Computed values

Compound, Space group, System, Method, Remark, Result
GeSi5, #156, -, HSE06@PBE, -, calculated energy gap 1.11 eV
AlBNAs, Cm, "(010) surface, 3.9 Å film", r²SCAN, doubtful: it includes the strain energy of another functional's geometry, surface energy γ 1.62 J/m2
NbTaPdSe6, #8, "two-dimensional crystal, number of layers: 1", PBE, -, work function 5.15 eV
Al4PtCoRu2(110) surface, #123, 10.5 Å slab, WC, doubtful: it includes the strain energy of another functional's geometry, surface energy γ 2.16 J/m2
ordered Hf0.5Zr0.5As2(100) surface, #31, 5.5 Å slab, PBEsol, -, calculated energy gap 0.00 eV
CuNi2Ru2, #12, -, PET-OMat-S (machine-learned potential), -, bulk elastic modulus 204 GPa
HfZrNbS6, Cm, "P substituting for S (next to 1 Nb and 2 Zr), 8.33% P", PBE+D3(BJ), doubtful, density of states N(E) averaged over approximately EF ± 0.4 eV 0.233 states/eV per atom
Al3Cu(11-20) surface, #166, 8.5 Å slab, LDA, -, density of states N(E) averaged over approximately EF ± 0.2 eV 0.334 states/eV per atom